DFT results

We ran DFT (LDA) on monoclinic indium selenide In2Se5 (space group #9) and found that its hole effective mass (harmonic mean over directions) is 1.348 m0.